* monoclinic Ca3 O4 Sr1 (#12): hybrid DFT (HSE06) calculated smallest valence-to-conduction band separation at the same k-point 5.42 eV